Calculated properties

HfWC2 (P63/mmc) by r²SCAN => density 14.35 g/cm³, cohesive energy 8.00 eV/atom, states at Fermi level 0.025 per eV per atom
Ag₄La₄Te₉Tl₂ (C2/m) by HSE => computed band gap 1.52 eV